Calculated properties

Compound & Symmetry & Case & Functional & Average volume per atom [Å³/atom] \\
\hline
B3PAsSb & P3m1 & - & GGA-PBEsol & 14.3 \\
orthorhombic TiW$_{4}$ & Fmmm & +1.6% biaxial strain in the (001) plane & GGA-PBEsol & 16.0 \\